First-principles data

(130)-oriented monoclinic Ag₂CdSnTe₃S surface (Cm) by r2SCAN -> surface energy σ 0.32 J m-2
(100)-oriented monoclinic C₂H₆TeI₂ surface (C2/c) by r2SCAN (remark: perhaps lowered by a distortion) -> surface energy σ 0.03 J m-2
(111̄)-oriented monoclinic HfNb₂C₂ surface (C2/c) by r2SCAN -> surface energy σ 2.34 J m-2
(010)-oriented monoclinic HgCdSeS surface (Cc) by r2SCAN -> surface energy σ 0.29 J m-2
(101)-oriented tetragonal Ag₂ZnSiTe₄ surface (I4̄), alt. termination by r2SCAN+rVV10 -> surface energy σ 0.43 J m-2
BaSiTeO6 (P312), (11-24) surface by r2SCAN+rVV10 -> surface energy σ 1.07 J m-2
(111̄)-oriented monoclinic Mn₃Pd₇ surface (C2/m) by r2SCAN -> surface energy σ 1.76 J m-2
(101̄4)-oriented rhombohedral CaAl₂As₂ surface (R3̄m) by r2SCAN+rVV10 -> surface energy σ 0.71 J m-2
V7W2Mo2 (C2/m), (001) surface by r2SCAN -> surface energy σ 3.03 J m-2
(010)-oriented triclinic Hf₃Ni₇ surface (P1̄), spin-restricted by r2SCAN -> surface energy σ 2.42 J m-2
(100)-oriented monoclinic MgZr₄O₉ surface (C2/m) by r2SCAN -> surface energy σ 1.04 J m-2
(010)-oriented orthorhombic Hg₂BeTe₃ surface (Cmc2₁) by r2SCAN -> surface energy σ 0.18 J m-2
(321)-oriented cubic LaCu₃Ni₄O₁₂ surface (Im3̄) by r2SCAN -> surface energy σ 1.47 J m-2
(001)-oriented monoclinic ordered Sc₀.₁₂₅Ga₀.₈₇₅N surface (Cm) by r2SCAN -> surface energy σ 1.71 J m-2
(103)-oriented tetragonal La₂Co₂O₃S₂ surface (I4/mmm) by r2SCAN -> surface energy σ 0.78 J m-2
Sr3ZnAs2O9 (P-3m1), (11-20) surface by r2SCAN (remark: perhaps lowered by a distortion) -> surface energy σ 0.56 J m-2